1. Cs₂LiAgBr₃Cl in No. 99: N12 median energy of optical transitions 8.251 eV
2. Ba2GeAs2 in P21/c: mBEEF median energy of optical transitions 3.444 eV
3. BaCu₂O₂ in No. 141: HSE median energy of optical transitions 6.498 eV
4. tetragonal SnTiO₃: GW (G0W0@HSE06) median energy of optical transitions 8.055 eV
5. CsICl₆ in No. 166: TASK median energy of optical transitions 5.518 eV
6. SrY₂F₈ in No. 12: HSE median energy of optical transitions 15.15 eV
7. YCuSnS₃ in No. 40: r²SCAN median energy of optical transitions 4.596 eV
8. β-magnesium molybdate, Te_{Mo} (site 1 of 2), on 1 of 4 sublattice sites: r²SCAN median energy of optical transitions 8.101 eV
9. Sr2Te3Se3 in Cm: B3LYP median energy of optical transitions 4.174 eV
10. tellurium trioxide (TeO₃) in No. 167: HSE median energy of optical transitions 10.17 eV
11. zinc diphosphide (ZnP₂) in No. 33: r²SCAN median energy of optical transitions 4.828 eV
12. Zr₂TiS₃Se₃ in No. 146: TASK median energy of optical transitions 3.620 eV